Calculated properties

At the revPBE level, WMoSiN [Pmm2] shows a calculated band-gap energy of 0.00 eV.